Simulation summary

Q: What does DFT-r2SCAN give for RuZnGa2 intermetallic (Fm-3m)?
A: The magnetic moment is 0.00 μB/atom.

Q: What does r²SCAN+rVV10 give for Ag2Al2SeS3 (C2)?
A: The magnetic moment is 0.00 μB/atom.

Q: What does DFT-HSE06 give for lithium iron(III) oxide (P6_3mc)?
A: The magnetic moment is 0.00 μB/atom.

Q: What does r²SCAN+rVV10 give for CsNaSiAs2 (C2/m)?
A: The magnetic moment is 0.00 μB/atom.

Q: What does DFT-r2SCAN give for ScRu4Ga4 (I4mm) (remark: the magnetic order is undecided)?
A: The magnetic moment is 0.06 μB/atom.

Q: What does DFT-r2SCAN give for ScHBr2 (P6_3/mmc)?
A: The magnetic moment is 0.00 μB/atom.

Task: estimate the DFT-r2SCAN result for NaSr2Y3Ag3Te9 (Pnma).
Answer: magnetic moment 0.00 μB/atom

Q: What does DFT-r2SCAN give for the lithium lanthanum cobalt oxide LiLaCo2O5 (P2_1/m)?
A: The magnetic moment is 0.00 μB/atom.

Q: What does r²SCAN+rVV10 give for Ba3Mg4Ru2 intermetallic (I4/mcm)?
A: The magnetic moment is 0.00 μB/atom.

Q: What does DFT-r2SCAN give for VCoSn4 intermetallic (P4/nbm)?
A: The magnetic moment is 0.61 μB/atom.

Task: estimate the DFT-HSE06 result for gallium arsenide.
Answer: magnetic moment 0.00 μB/atom

Task: estimate the DFT-PBEsol result for V3Re4N5 (P-6m2).
Answer: magnetic moment 0.00 μB/atom